Within r²SCAN+rVV10, a Rh(Ge) center in Ge4Se3S [#2] (ordered alloy, Wyckoff 2i, site coordination 1 S + 2 Se, d_avg = 2.53 Å) is found to have a net atomic charge of Rh from Bader analysis, defect charge state +1 of 0.26 e, a net atomic charge of Rh from Bader analysis, defect charge state 0 of 0.20 e, a net atomic charge of Rh from Bader analysis, defect charge state -2 of -0.08 e and a net atomic charge of Rh from Bader analysis, defect charge state -3 of -0.20 e.
Within r²SCAN+rVV10, Rh on Sb's site in rhombohedral Sb2Te3 [R-3m] is found to have a net atomic charge of Rh from Bader analysis, defect charge state 0 of -0.03 e.
A Rh(Al) center in GaAlSb2 [#115] (ordered alloy) was studied in r²SCAN+rVV10 (remark: this charge state isn't settled), where its net atomic charge of Rh from Bader analysis, defect charge state 0 equals -0.47 e, its net atomic charge of Rh from Bader analysis, defect charge state -1 equals -0.50 e and its net atomic charge of Rh from Bader analysis, defect charge state -2 equals -0.50 e.